First-principles data

aluminum arsenide (AlAs) (F-43m), Frank partial bounding an extrinsic stacking fault, b = 1/3⟨111⟩, line direction ⟨110⟩, stacking fault on (111), lowest-energy core structure found, dislocation dipole array with core separation 19 Å by r2SCAN meta-GGA (remark: not checked against measurements; the cell has little or no gap, so it may not be converged) -> min. bond angle (Al core) 83 °, maximum bond angle at the Al core 137 °